First-principles data

1. Ni3ZnAl2 (P4/mmm), Cu substituting for Al, 1 in 8: DFT-PBEsol ΔE_sub 1.24 eV
2. orthorhombic Fe2RuSn3 (Imma, no. 74): DFT-r2SCAN D(E) averaged from about 0.4 eV below to about 0.4 eV above E_F 0.553 states/eV per atom, electron spin polarization in an energy window around E_F -23.72 %, largest atomic spin magnetic moment 2.585 μ_B
3. tetragonal MoPd3 (I4/mmm, no. 139): DFT (LDA) D(E) averaged from about 0.4 eV below to about 0.4 eV above E_F 0.803 states/eV per atom
4. ilmenite-type sodium manganese trichloride(0001), 12.3 Å thick: r2SCAN+rVV10 (remark: doubtful: the result may have an error that comes from the set-up or the analysis) largest atomic spin magnetic moment 4.549 μ_B
5. cubic CuSn2(311) (Fm-3m, no. 225), 9.6 Å thick: DFT-PBEsol γ_surf 0.67 J/m^2
6. monoclinic V16SiC4 (C2/m, no. 12): TASK D(E) averaged from about 0.4 eV below to about 0.4 eV above E_F 0.675 states/eV per atom
7. monoclinic ZrPS (C2/m, no. 12), point defect Zr_i^0, 30-atom supercell, elemental reference states: DFT-r2SCAN formation enthalpy 0.79 eV
8. tetragonal Rb2TiBr4Cl2 (I4/mmm, no. 139): rSCAN (remark: doubtful: it includes the strain energy of another functional's geometry) mixing energy relative to Rb2TiBr6 and Rb2TiCl6 in the Fm-3m structure 2.726 meV per atom